DFT results

When La4N2Se3 [Pnnm] is calculated with MACE-MPA-0+D3(BJ) (machine-learned potential) (remark: doubtful: it relaxed to a cell whose proportions differ from the given one's by over 8%), the lowest optical phonon at the zone centre (negative if imaginary) is 27.43 cm⁻¹.

When ordered Sn0.2Si0.8C [#119] is calculated with GGA-PBE, the energy of formation is 0.0 eV/atom.

We ran LDA on TaWS2Te2 [#6] and found that its density of states within about 0.4 eV of the Fermi level is 0.402 states/eV per atom.

We ran WC on Be3CdS4 [#156] and found that its energy of formation is -0.9 eV/atom.

When w-aluminum nitride is calculated with GW (G0W0@PBE), the calculated band gap is 5.8 eV. As measured, it has a band gap of 6.2 eV (adamantine, 300 K).

We ran GGA-PBEsol on Ga2InAs3 [#44] (biaxially strained by -0.5% in the (010) plane) and found that its lowest optical phonon at the zone centre (negative if imaginary) is 56.11 cm⁻¹.

When Hf2P3I3 [#6] is calculated with LDA, the density of states within about 0.2 eV of the Fermi level is 0.180 states/eV per atom.

When BaCa2Ti3O9 [Cmmm] is calculated with GGA-PBE, the energy of formation is -3.1 eV/atom.

We ran r²SCAN on SnGe2SeTe2 [#156] and found that its energy of formation is -0.2 eV/atom.

When Sn2As2O7 [#14] (in the unit cell of Sn2P2O7) is calculated with HSE06@PBE, the calculated band gap is 3.0 eV.

When TiZr3Hf3N7 [#107] ((100) plane strained biaxially by -3.6%, remaining dimensions unchanged) is calculated with GGA-PBE, the mean distance to the nearest neighbour is 2.155 Å, the shortest distance from Zr to its first shell of neighbours is 2.114 Å and the longest distance from Zr to its first shell of neighbours is 2.239 Å.

When ZnCd5S6 [#8] is calculated with r²SCAN, the mean electron mass is 0.16 m_e.

When Al2Ag2SeS3 [#5] is calculated with HSE06@PBE, the calculated smallest direct gap is 2.858 eV.

We ran PET-MAD-S 1.6 (machine-learned potential) on TiSiC2 [#186] and found that its lowest optical phonon at the zone centre (negative if imaginary) is 121.4 cm⁻¹.

We ran GGA-PBEsol on cobalt monoboride [#62] (under uniaxial strain of +2.4% in the [010] direction, other dimensions fixed) (remark: doubtful) and found that its density of states within about 0.2 eV of the Fermi level is 0.201 states/eV per atom.

When SiC [P3m1] (+0.75% biaxial strain in the (0001) plane) is calculated with PET-OMat-S (machine-learned potential), the energy relative to the unstrained cell is 2.071 meV/atom and the mean in-plane stress, positive in tension is 4.151 GPa.

We ran GFN1-xTB (tight binding) on W3TaS8 [#25] (biaxially strained by -1% in the (010) plane) and found that its density of states within about 0.4 eV of the Fermi level is 0.351 states/eV per atom, its energy relative to the unstrained cell is 2.406 meV/atom and its mean in-plane stress, positive in tension is -2.362 GPa.

When NbCrS4 [#65] (biaxially strained by -0.75% in the (001) plane) is calculated with GGA-PBEsol, the volume is 18 Å³/atom.

We ran PET-OMat-S (machine-learned potential) on Ge3Si3N8 [R3] (+4.5% shear strain between [0001] and [11-20]) and found that its energy relative to the unstrained cell is 7.322 meV/atom and its shear stress is 4.816 GPa.

We ran LDA on NbHfGe2O8 [#119] and found that its calculated band gap is 0.0 eV.

When AlPS2Te2 [C2] (+3% biaxial strain in the (001) plane, other dimensions held) is calculated with PBE+D3(BJ), the energy relative to the unstrained cell is 4.240 meV/atom and the mean in-plane stress, positive in tension is 0.784 GPa.

We ran GGA-PBEsol on GaY2As3 [#187] (remark: doubtful) and found that its density of states within about 0.2 eV of the Fermi level is 0.296 states/eV per atom.

We ran GGA-PBEsol on AlRuAuIr [#47] (at p = 9 GPa) and found that its lattice constant a is 3.582 Å, its lattice constant b is 3.926 Å, its lattice constant c is 3.960 Å, its density is 15.42 g/cm³, its mean distance to the nearest neighbour is 2.657 Å and its mean distance from the Ir site to its 12 nearest neighbours is 2.705 Å.

We ran rev-vdW-DF2 on germanium difluoride [#62] (uniaxial [010] strain of +1.5%) and found that its mean electron mass is 1.02 m_e.

We ran BLYP on GaNiCo2N [#123] and found that its energy of formation is -0.1 eV/atom.

We ran HSE06@PBE on Sn2MgO3 [#99] and found that its calculated band gap is 1.9 eV.

When PtTi3Si4 [#6] is calculated with GGA-PBE, the lattice constant a is 4.955 Å, the lattice constant b is 3.731 Å, the lattice constant c is 6.461 Å, the density is 6.271 g/cm³, the mean distance to the nearest neighbour is 2.480 Å and the β of the conventional cell is 91.18 °.

When TaWS4 [P-6m2] (+1% biaxial strain in the (0001) plane) is calculated with rSCAN, the density of states within about 0.2 eV of the Fermi level is 0.381 states/eV per atom.

When copper(III) oxide [#224] (in the unit cell of Ag2O3) is calculated with GGA-PBEsol, the net moment is 0.0 μB/atom.

We ran GGA-PBEsol on vanadium monoselenide [#63] (biaxially strained by +2% in the (001) plane) and found that its net moment is 0.0 μB/atom.

When an atomically thin sheet of indium monosulfide is calculated with GGA-PBEsol, the ionization energy is 6.4 eV.

When Al2TeSe [P63mc] is calculated with rev-vdW-DF2, the mean electron mass is 0.43 m_e.